KLa2NbO6 (C2/m)
functional: GGA-PBEsol
remark: without LO-TO splitting
maximum zone-center phonon frequency (no LO-TO splitting): 784 cm^-1

Co₈N (Fm3̄m), under +4.5% shear between [001] and [110]
functional: GGA-PBEsol
remark: without LO-TO splitting
maximum zone-center phonon frequency (no LO-TO splitting): 619 cm^-1

TiMoGe (P4/nmm)
functional: PET-OMAD-S (machine-learned potential)
remark: without LO-TO splitting
maximum zone-center phonon frequency (no LO-TO splitting): 384 cm^-1

La₃AlO (Pm3̄m)
functional: r²SCAN
remark: without LO-TO splitting
maximum zone-center phonon frequency (no LO-TO splitting): 353 cm^-1